DFT results

| Formula | System | Method | Remark | Increase in resistance-area product over the clean boundary [fΩ m²] | RA [fΩ m²] | Average electron reflection coefficient [%] | Specific Landauer conductance (per unit area) [×10¹⁵ S/m²] |
|---|---|---|---|---|---|---|---|
| fluorine at a Σ3 (112)[1$\bar{1}$0] symmetrical tilt grain boundary in face-centered cubic copper | replacing Cu, 6.39 solute atoms per nm² | r2SCAN + Landauer transport | this method missed its lab check on pure metals' clean boundaries; the solute changed the boundary's structure; may not be converged | 0.855 | 0.960 | 52.0 | 0.5417 |
| C at the Σ5 CSL twist boundary on the (001) plane of fcc Ir | interstitial site, solute coverage 2.71 atoms/nm² | LAK + Landauer transport | the same calculation in r2SCAN missed its lab check on pure metals' clean boundaries; may not be converged | -0.014 | 0.610 | 54.8 | 0.8995 |